Computed values

[r2SCAN+rVV10] CrInSe3 (P2_1/m): effective mass of holes along c* = 0.31 m0, hole effective mass along the b axis = 1.5 m0, hole mass along the a-axis = 2.7 m0
[r2SCAN+rVV10] FeFr2S2 (Ibam): magnetic moment on the iron atom = 3.33 Bohr magnetons, magnetic moment on the sulfur atom = 0.13 Bohr magnetons
[r2SCAN] Ga3Mg5 (Fmmm): ρ × λ (worst axis) = 11.7 ×10⁻¹⁶ Ω m²
[r2SCAN] Ag10CaPd2 (Fmmm): CIELAB lightness L* = 85, redness (a*) = 3, CIELAB b* = 11, C*ab = 11
[r2SCAN+U] MnO4Tb (I4_1/amd) (remark: 4f levels left out): calculated direct band gap = 1.87 eV
[r2SCAN+rVV10] Ba2CuIr (R3m): second-order elastic constant C11 = 70.4 GPa, second-order elastic constant C12 = 33.3 GPa, second-order elastic constant C13 = 6.2 GPa, second-order elastic constant C33 = 27.6 GPa, second-order elastic constant C44 = 1.2 GPa, second-order elastic constant C14 = 0.7 GPa
[HSE06] Ba2Cu3FO6Y (Pmmm): calculated direct band gap = 2.62 eV
[r2SCAN] Ag5Au4Ga (P-1): average volume per atom = 17.2 Å3/atom
[r2SCAN with spin–orbit coupling] GeLi2O6Rh2 (C2/m): r2SCAN band gap with spin-orbit coupling = 2.12 eV
[r2SCAN] FeNb2Pd (P4/mmm): mean net atomic charge of Nb from Bader analysis = 0.79 e, mean net atomic charge of Fe from Bader analysis = -0.68 e, mean net atomic charge of Pd from Bader analysis = -0.91 e
[r2SCAN+rVV10] Sr6N2Po3 (I4/mmm): calculated min. direct gap (incl. SOC) = 0.80 eV
[r2SCAN] O4PdRa2 (I4/mmm): N(EF) including spin-orbit coupling = 0.47 per eV per atom